Task: estimate the GGA-PBEsol result for Re replacing Mn (ReMn) in Mn2Fe4PdNi5 (P2/m) (1 out of 4).
Answer: substitution energy 0.00 eV

Q: What does HISS give for a SrMg2InSn(1 0 0) slab (I4mm) (film thickness 9.3 Å) (remark: doubtful)?
A: The density of states within about 0.2 eV of the Fermi level is 0.292 states/eV per atom.

Task: estimate the HSE result for the (11-20) surface of Ru2RhCo3 (P3m1) (7.9 Å film).
Answer: calculated band gap 0.00 eV

Q: What does HSE give for the (1 1 1) face of ytterbium trialuminide (YbAl3) (Pm-3m) (film thickness 9.7 Å)?
A: The work function is 3.63 eV.